Cu(111) (clean surface), ordered monolayer of the phosphonic acid C11H25O3P (R-PO(OH)2 → RPO3H* + ½ H2, R = undecyl), 3.64 molecules per nm², 1 per cell by optB88-vdW on rev-vdW-DF2 geometries (remark: this kind of calculation missed its lab check; such changes were mostly too negative; noisy by about 0.05 eV) => ΔΦ -1.01 eV
pristine α-Al₂O₃(0001), ordered monolayer of the amine C8H19N (R-NH2 → RNH2*, R = octyl), 5.11 molecules per nm², 1 per cell by r2SCAN+rVV10 on rev-vdW-DF2 geometries (remark: this kind of calculation missed its lab check; such changes were mostly too negative) => coating-induced work function change Δφ from the vacuum level shift under flat-band conditions -3.77 eV